{"compound": "MoCoB", "space_group": "Pnma", "system": "r2SCAN structure, axes b < a < c", "method": "r2SCAN", "product of bulk resistivity and electron mean free path for current along a, with constant mean free path [×10⁻¹⁶ Ω m²]": 42.9, "(ρ₀λ)_b, constant mean free path [×10⁻¹⁶ Ω m²]": 25.8, "c-axis ρ₀λ figure of merit in the constant-mean-free-path approximation [×10⁻¹⁶ Ω m²]": 41.7, "resistivity scaling figure of merit ρλ (constant-λ approximation, from orientation-averaged σ) [×10⁻¹⁶ Ω m²]": 34.9}